a-InGaZnO4 at a low density of 4.75 g/cm³, H atom (neighbours In at 1.85 Å (which has 4 O); nearest O at 2.55 and 2.62 Å) with the most spin in its sphere at interstitial H (charge 0; as H on metal; nearest metals In at 1.8 Å, Ga at 3.0 Å, Ga at 3.6 Å, Zn at 3.6 Å and Zn at 4.3 Å); DFT (r2SCAN) (remark: a learned potential made the glass; the structure isn't a minimum in HSE06; this form is never the stable one in HSE06); isotropic hyperfine coupling a_iso(¹H) 868 MHz; A_min(¹H) (hyperfine principal value of smallest magnitude) 867 MHz; A_mid(¹H) (hyperfine principal value of intermediate magnitude) 868 MHz; ¹H A-tensor principal value (largest by absolute value) 869 MHz
amorphous InZnO_x (In/Zn = 1/5), H atom (neighbours Zn at 1.73 Å (which has 4 O), Zn at 1.76 Å (4 O); nearest O at 2.44 and 2.47 Å) at interstitial H (charge 0; as H on metal; nearest metals Zn at 1.7 Å, Zn at 1.8 Å, Zn at 2.9 Å, Zn at 3.2 Å and Zn at 3.2 Å); LAK on r²SCAN geometries (remark: a learned potential made the glass; this form is never the stable one in HSE06); isotropic hyperfine coupling a_iso(¹H) 552 MHz; A_min(¹H) (hyperfine principal value of smallest magnitude) 551 MHz; A_mid(¹H) (hyperfine principal value of intermediate magnitude) 552 MHz; ¹H A-tensor principal value (largest by absolute value) 552 MHz
amorphous In-Ga-Zn oxide (In:Ga:Zn = 1:3:2), H atom (neighbours Zn at 1.94 Å (which has 4 O), In at 2.17 Å (5 O); nearest O at 2.21 and 2.25 Å) with the most spin in its sphere at interstitial H (charge 0; as H on metal; nearest metals Zn at 1.9 Å, In at 2.2 Å, Ga at 2.2 Å, Ga at 3.1 Å and Ga at 3.3 Å); DFT (r2SCAN) (remark: a learned potential made the glass; the structure isn't a minimum in HSE06; this form is never the stable one in HSE06); isotropic hyperfine coupling a_iso(¹H) 1025 MHz; A_min(¹H) (hyperfine principal value of smallest magnitude) 1021 MHz; A_mid(¹H) (hyperfine principal value of intermediate magnitude) 1026 MHz; ¹H A-tensor principal value (largest by absolute value) 1028 MHz
amorphous GaZnO_x (Ga/Zn = 1/5), H atom (neighbours Ga at 1.59 Å (which has 3 O), Zn at 1.82 Å (3 O); nearest O at 2.62 and 2.88 Å) at an O vacancy holding two H (charge +1; as two H on metals; the missing O was bonded to 2 Ga and 1 Zn; nearest metals Ga at 1.7 Å, Zn at 1.8 Å, Ga at 2.9 Å, Zn at 3.5 Å and Zn at 3.5 Å); HSE06 on r²SCAN geometries (remark: a learned potential made the glass; this form is never the stable one in HSE06); isotropic hyperfine coupling a_iso(¹H) 48.5 MHz; A_min(¹H) (hyperfine principal value of smallest magnitude) 45.4 MHz; A_mid(¹H) (hyperfine principal value of intermediate magnitude) 47.1 MHz; ¹H A-tensor principal value (largest by absolute value) 53.1 MHz
amorphous oxide with a metal composition of In:Ga:Zn = 5:1:6, H atom (neighbours Zn at 1.68 Å (which has 4 O), Zn at 1.99 Å (4 O); nearest O at 2.35 and 2.55 Å) at interstitial H (charge 0; as H on metal; nearest metals Zn at 1.7 Å, Zn at 2.0 Å, Zn at 2.5 Å, In at 2.6 Å and Zn at 3.0 Å); DFT (r2SCAN) (remark: a learned potential made the glass; the structure isn't a minimum in HSE06; this form is never the stable one in HSE06); isotropic hyperfine coupling a_iso(¹H) 618 MHz; A_min(¹H) (hyperfine principal value of smallest magnitude) 616 MHz; A_mid(¹H) (hyperfine principal value of intermediate magnitude) 618 MHz; ¹H A-tensor principal value (largest by absolute value) 619 MHz
amorphous In-Ga-Zn oxide (In:Ga:Zn = 1:1:2), H atom (neighbours Zn at 1.70 Å (which has 4 O), Ga at 1.96 Å (4 O); nearest O at 2.15 and 2.32 Å) at interstitial H (charge 0; as H on metal; nearest metals Zn at 1.7 Å, Ga at 2.0 Å, Zn at 2.3 Å, Ga at 2.5 Å and Ga at 3.4 Å); LAK on r²SCAN geometries (remark: a learned potential made the glass; the structure isn't a minimum in HSE06; this form is never the stable one in HSE06); isotropic hyperfine coupling a_iso(¹H) 756 MHz; A_min(¹H) (hyperfine principal value of smallest magnitude) 753 MHz; A_mid(¹H) (hyperfine principal value of intermediate magnitude) 756 MHz; ¹H A-tensor principal value (largest by absolute value) 760 MHz
amorphous GaZnO_x (Ga/Zn = 5/1), H atom (neighbours Ga at 1.57 Å (which has 3 O), Zn at 1.96 Å (3 O); nearest O at 2.47 and 2.67 Å; H at 2.12 Å) at an O vacancy holding two H (charge +1; as two H on metals; the missing O was bonded to 2 Ga and 2 Zn; nearest metals Ga at 2.0 Å, Zn at 2.0 Å, Zn at 2.3 Å, Ga at 2.4 Å and Ga at 3.3 Å); LAK on r²SCAN geometries (remark: a learned potential made the glass; this form is never the stable one in HSE06); isotropic hyperfine coupling a_iso(¹H) 69.5 MHz; A_min(¹H) (hyperfine principal value of smallest magnitude) 64.5 MHz; A_mid(¹H) (hyperfine principal value of intermediate magnitude) 66.1 MHz; ¹H A-tensor principal value (largest by absolute value) 78.0 MHz
amorphous oxide with a metal composition of In:Ga:Zn = 1:3:6, H atom (neighbours Zn at 1.70 Å (which has 4 O), Zn at 1.70 Å (4 O); nearest O at 2.38 and 2.62 Å) at interstitial H (charge 0; as H on metal; nearest metals Zn at 1.7 Å, Zn at 1.7 Å, Zn at 2.6 Å, Zn at 3.3 Å and Ga at 3.4 Å); LAK on r²SCAN geometries (remark: a learned potential made the glass; the structure isn't a minimum in HSE06; this form is never the stable one in HSE06); isotropic hyperfine coupling a_iso(¹H) 293 MHz; A_min(¹H) (hyperfine principal value of smallest magnitude) 291 MHz; A_mid(¹H) (hyperfine principal value of intermediate magnitude) 293 MHz; ¹H A-tensor principal value (largest by absolute value) 295 MHz